First-principles data

| crystal | space group | method | remark | shear modulus (Hill average) [GPa] | Young's modulus (Hill average) [GPa] | elastic constant C11 [GPa] | elastic constant C12 [GPa] | elastic constant C13 [GPa] | elastic constant C33 [GPa] |
|---|---|---|---|---|---|---|---|---|---|
| ordered CaCl1.5Br0.5 | P3m1 | PET-MAD-S 1.6+D3(BJ) (machine-learned potential) | - | 10.20 | 25.76 | 50.05 | 11.56 | 8.77 | 20.30 |
| Ca3Ag3P2Bi | P-6 | DFT (PBE) | doubtful | 31.79 | 80.63 | 99.19 | 36.94 | 37.28 | 100.7 |